Calculations on the reaction Ru(C6H6)(chd)* → Ru(cyclo[CCHCHCHCHCH])(chd)* + H* on Ru(0001) precovered with 10.1 H per nm² (1.59 nm² cell, chd: 1,3-cyclohexadiene) with r2SCAN+rVV10//rev-vdW-DF2 (remark: the same calculation in rev-vdW-DF2 missed its lab check on clean surfaces' barriers; the search may have missed a lower arrangement of the layer) yield an activation barrier from the adsorbed reactant of 0.81 eV and an energy of the transition state less that on the clean surface, both relative to the gas of 0.39 eV.
Calculations on the splitting of surface-bound SiO into adsorbed oxygen and silicon atoms on Mo(111) with r2SCAN+rVV10//rev-vdW-DF2 (remark: the same calculation in rev-vdW-DF2 missed its lab check) yield an activation barrier from the adsorbed reactant of 0.51 eV and an energy of the transition state relative to the gas-phase reactant of -4.20 eV.